We ran r2SCAN+rVV10 with HSE06 band edges + a hydrogenic model with r2SCAN's band mass on Ag in an interstitial position in BiSbTe3 (#10) (ordered alloy, under the most favorable growth conditions for the defect, Δμ_Ag = -0.01 eV relative to the elemental phase) (remark: an unsure finite-size correction; a lower state may be missing; not checked against measurements) and found that its formation energy with Fermi level at valence band top (charge 0) is 0.76 eV. When substitutional K on the Al site in normal spinel magnesium aluminium oxide (chemical potentials referenced to the elemental phases) is calculated with DFT-HSE06 (remark: not checked against measurements), the formation energy with Fermi level at valence band top (charge -2) is 15.56 eV. We ran r2SCAN with HSE06 band edges on Rh on Ga's site in alpha-Ga2O3 (R-3c) (in the growth that favours it most, with chemical potentials relative to the elements of 0 eV for Rh and -2.83 eV for Ga) (remark: not checked against measurements) and found that its formation energy with Fermi level at valence band top (charge +3) is -3.30 eV, its formation energy with Fermi level at valence band top (charge +2) is -2.65 eV, its formation energy with Fermi level at valence band top (charge +1) is -1.55 eV, its formation energy with Fermi level at valence band top (charge 0) is 0.37 eV, its formation energy with Fermi level at valence band top (charge -1) is 5.40 eV and its formation energy with Fermi level in mid gap is 0.37 eV. We ran r2SCAN+rVV10 with HSE06 band edges on interstitial Pt in gamma-InSe (R3m) (in the growth that favours it most, with chemical potentials relative to the elements of -0.62 eV for Pt) (remark: a lower state may be missing; the defect may not keep this charge in a larger cell; not checked against measurements) and found that its formation energy with Fermi level at valence band top (charge +2) is 1.29 eV. We ran r2SCAN with HSE06 band edges on a Ti substitutional in diamond-cubic germanium (best-case growth conditions for incorporation, μ_Ti = -1.34 eV and μ_Ge = 0 eV with the elemental standard states as zero) (remark: an unsure finite-size correction; the defect may not keep this charge in a larger cell; not checked against measurements) and found that its formation energy with Fermi level at valence band top (charge -2) is 4.38 eV and its formation energy with Fermi level at valence band top (charge -3) is 5.77 eV. We ran r2SCAN with HSE06 band edges on Au in an interstitial position in cubic lanthanum sesquioxide (at the chemical-potential limit giving the lowest formation energy, Δμ(Au) = 0 eV (elemental reference)) (remark: a lower state may be missing; not checked against measurements) and found that its formation energy with Fermi level at valence band top (charge +3) is -1.86 eV, its formation energy with Fermi level at valence band top (charge +2) is -0.41 eV, its formation energy with Fermi level at valence band top (charge +1) is 0.44 eV, its formation energy with Fermi level at valence band top (charge 0) is 3.97 eV and its formation energy with Fermi level in mid gap is 2.90 eV. When Al in an interstitial position in ordered ZnSe0.25S0.75 (#215) (ordered alloy, under the most favorable growth conditions for the defect, Δμ_Al = -0.28 eV relative to the elemental phase) is calculated with r2SCAN with HSE06 band edges (remark: a lower state may be missing; not checked against measurements), the formation energy with Fermi level at valence band top (charge +2) is -0.14 eV, the formation energy with Fermi level at valence band top (charge -1) is 7.21 eV and the formation energy with Fermi level at valence band top (charge -2) is 10.75 eV. When K on Zn's site in MgZnSe2 (P-4m2) (an ordered alloy, in the growth that favours it most, with chemical potentials relative to the elements of -2.2 eV for K and -1.53 eV for Zn) is calculated with r2SCAN+rVV10 with HSE06 band edges (remark: not converged with the cell's size; not checked against measurements), the formation energy with Fermi level at valence band top (charge +1) is 2.23 eV, the formation energy with Fermi level at valence band top (charge -1) is 2.96 eV and the formation energy with Fermi level in mid gap is 1.48 eV. We ran r2SCAN with HSE06 band edges on substitutional Ce on the Ga site in ordered Ga0.25Al0.75P (#215) (atomically ordered alloy, growth limit most favourable to defect formation, cerium and gallium chemical potentials of -2.51 and 0 eV, respectively, measured from the elements) (remark: not converged with the cell's size; not checked against measurements) and found that its formation energy with Fermi level at valence band top (charge +1) is 2.17 eV, its formation energy with Fermi level at valence band top (charge 0) is 2.74 eV, its formation energy with Fermi level at valence band top (charge -1) is 5.40 eV and its formation energy with Fermi level in mid gap is 2.74 eV. We ran r2SCAN with HSE06 band edges on substitutional Fe on the Ga site in ordered Ga0.875Al0.125As (#216) (ordered alloy, 24g, 4 As first neighbours averaging 2.46 Å, optimal growth conditions for this defect, elemental-referenced chemical potentials -0.04 eV for Fe and -0.73 eV for Ga) (remark: the defect may not keep this charge in a larger cell; not checked against measurements) and found that its formation energy with Fermi level at valence band top (charge +1) is 1.47 eV. When K on Zn's site in ZnTe (F-43m) (with the pure elements as reservoirs) is calculated with DFT-HSE06 (remark: not converged with the cell's size; not checked against measurements), the formation energy with Fermi level at valence band top (charge +1) is 1.50 eV. We ran r2SCAN with HSE06 band edges on Ag in an interstitial position in ordered Mg0.25Zn0.75Se (#215) (ordered alloy, under the most favorable growth conditions for the defect, Δμ_Ag = 0 eV relative to the elemental phase) (remark: a lower state may be missing; not checked against measurements) and found that its formation energy with Fermi level at valence band top (charge +1) is 0.13 eV, its formation energy with Fermi level at valence band top (charge -1) is 5.58 eV and its formation energy with Fermi level in mid gap is 1.45 eV. When As on O's site in Aurivillius-phase SrBi2Ta2O9 (Cmc21) (on the 8b site with 1 Ta neighbours at a mean 1.89 Å, in the growth that favours it most, with chemical potentials relative to the elements of -0.01 eV for As and -2.22 eV for O) is calculated with r2SCAN with HSE06 band edges (remark: an unsure finite-size correction; not checked against measurements), the formation energy with Fermi level at valence band top (charge +7) is -15.20 eV and the formation energy with Fermi level in mid gap is -2.02 eV. When Ir on Si's site in Si2CN4 (Aea2) (with the pure elements as reservoirs) is calculated with DFT-HSE06 (remark: a hybrid suits this metal reservoir poorly; not checked against measurements), the formation energy with Fermi level at valence band top (charge -3) is 18.85 eV and the formation energy with Fermi level at valence band top (charge -4) is 24.27 eV. We ran r2SCAN+rVV10 with HSE06 band edges on P on Sb's site in Al4Sb3As (P-43m) (an ordered alloy, in the growth that favours it most, with chemical potentials relative to the elements of -0.98 eV for P and 0 eV for Sb) (remark: not checked against measurements) and found that its formation energy with Fermi level at valence band top (charge 0) is 0.27 eV and its formation energy with Fermi level in mid gap is 0.27 eV. When P in an interstitial position in PbZrO3 (lead(II) zirconate) (#55) (at the chemical-potential limit giving the lowest formation energy, Δμ(P) = -3.52 eV (elemental reference)) is calculated with r2SCAN with HSE06 band edges (remark: a lower state may be missing; not checked against measurements), the formation energy with Fermi level at valence band top (charge +4) is -2.58 eV, the formation energy with Fermi level at valence band top (charge +3) is -0.94 eV, the formation energy with Fermi level at valence band top (charge +2) is 1.70 eV, the formation energy with Fermi level at valence band top (charge +1) is 4.24 eV, the formation energy with Fermi level at valence band top (charge 0) is 7.09 eV and the formation energy with Fermi level at valence band top (charge -1) is 9.38 eV.